complex of one oxygen vacancy and 2 fluorine atoms near the a-ZrO2/a-Al2O3 interface, distance from interface 1 into the amorphous Al2O3: 0.1 Å; TASK (remark: one site in one model; one charge is only metastable; the glass itself may hold the carrier; includes a wider rearrangement of the stack; its depth differs with its charge; the same calculation in HSE06 missed its lab check); transition level above valence band of amorphous ZrO2 (+1/0) -0.08 eV